Computed values

MoW2Se3Te3, 2D form by DFT (PBEsol) (remark: doubtful: the cell and its end members may not have kept one structure) => E_mix (reference: WSeTe and MoSeTe sheets of the same type) -1.559 meV per atom